Simulation summary

At the r2SCAN level, MnCo₄Pt intermetallic (space group P2/m, no. 10) shows a net magnetization of 1.92 μ_B/atom.